At the r2SCAN level, diffusion of the pair of substitutional S and a vacancy on Si sites along the coincidence interface of tetragonal WSi2(110) with N-terminated TiN(111) (commensurate 4:9 interface supercell, rotated 0.2°, TiN strained 1.2%/0.4%) (remark: this method missed its lab check; an idealized interface) shows a segregation energy referenced to the identical defect in bulk WSi2 (negative values favor segregation) of -1.72 eV.